Computed values

| formula | functional | remark | result | experimental value |
|---|---|---|---|---|
| Fm-3m NbN(100) on R-3m SrCN2(01-12) | r²SCAN+rVV10 | this method failed a lab check: work of separation | separation work 0.849 J/m^2 | - |
| TcP3 (100) on a ferroelectric orthorhombic HfO2 (100) substrate | r²SCAN+rVV10 with HSE06 band edges | - | valence band offset of TcP3 with respect to HfO2 3.68 eV; conduction band offset of TcP3 with respect to HfO2 -1.41 eV | - |
| BiOCl (001) on a Ge (100) substrate | r²SCAN+rVV10 with HSE06 band edges | - | valence band offset of BiOCl with respect to Ge -3.66 eV; conduction band offset of BiOCl with respect to Ge -0.973 eV | - |
| β-(InxGa1−x)2O3 (x = 0.125)/β-AlxIn1−xGaO3 (x = 0.75), (−201) orientation, at the in-plane lattice constant of β-Ga2O3 | a dielectric-dependent hybrid + spin-orbit coupling | this method failed a lab check: barrier for holes | valence band offset of β-In0.25Ga1.75O3 with respect to β-Al0.75In0.25GaO3 0.0965 eV | - |
| Al (110)/NdGaO3 (001) contact | r²SCAN+rVV10 with HSE06 band edges | this method failed a lab check: a barrier's change between two metals on one substrate; 4f levels left out | Schottky barrier Φn 2.03 eV; Schottky barrier Φp 3.64 eV | - |
| P-3m1 Hf2N2S(01-11) on I4/mmm Sr4As2O(001) | r²SCAN+rVV10 with HSE06 band edges | - | valence band offset of Hf2N2S with respect to Sr4As2O -0.813 eV; conduction band offset of Hf2N2S with respect to Sr4As2O -0.811 eV | - |
| zinc blende indium arsenide | HSE06 | - | calculated minimum vertical gap between the valence and conduction bands 0.43 eV | band gap = 0.35 eV (300 K) |
| NaHoS2 (0001) on a CuGaSe2 (101) substrate | r²SCAN+rVV10 with HSE06 band edges | 4f levels left out | valence band offset of NaHoS2 with respect to CuGaSe2 -0.0378 eV; conduction band offset of NaHoS2 with respect to CuGaSe2 1.71 eV | - |